[r2SCAN+rVV10 shifted to the HSE06 gap] C16H15N (No. 4): threshold energy for direct absorption of 1 per micrometer = 3.42 eV, computed energy difference ΔE (absorption onset minus band gap) = 0.05 eV, threshold energy for direct absorption of 10 per micrometer = 3.53 eV, α at 589 nm (direct transitions only) = 0.00 per μm, ideal solar cell efficiency for a 0.5 μm thick absorber with direct absorption only = 1.6 %